DFT results

r²SCAN gives an O atom (bonded to 1 Ga and 3 Zn; 4.00 Å from the defect) at interstitial H (charge -1; as H on metal; nearest metals Ga at 1.6 Å, Ga at 1.8 Å, Ga at 2.6 Å, Zn at 2.7 Å and Zn at 3.4 Å) in low-density a-InGaZnO4 model with ρ = 5.24 g·cm⁻³ (remark: not checked against measurements; a learned potential made the glass; usually not the lowest form at this charge; without the cell's charged background, about 0.2 eV higher per unit of positive charge; with the core hole its sign may differ) a ΔEB(O 1s, initial state) with respect to the pristine-film O average of 0.37 eV and a ΔEB(O 1s, initial state) with respect to the same site in the defect-free cell of -0.03 eV.